{"formula": "rhombohedral GaIr3Y2", "sg": "R-3m, no. 166", "case": "neutral Ir_Y, 48-atom supercell, referenced to the pure elements", "xc": "PBEsol", "defect formation energy [eV]": 2.83}
{"formula": "monoclinic N5Zr4", "sg": "C2/m, no. 12", "case": "neutral V_Zr (site 1 of 2), supercell of 27 atoms, under nitrogen-rich conditions", "xc": "PBEsol", "defect formation energy [eV]": 3.21}
{"formula": "monoclinic AuS2Sc4Se", "sg": "P2/m, no. 10", "case": "neutral V_Se, 32-atom supercell, referenced to the pure elements", "xc": "AM05", "remark": "doubtful: it includes the strain energy of another functional's geometry", "defect formation energy [eV]": 3.73}
{"formula": "rhombohedral C4MoTiZr2", "sg": "R3m, no. 160", "case": "neutral Mo_Ti, 32-atom supercell, referenced to the pure elements", "xc": "HSE06", "remark": "doubtful: it includes the strain energy of another functional's geometry", "defect formation energy [eV]": 1.81}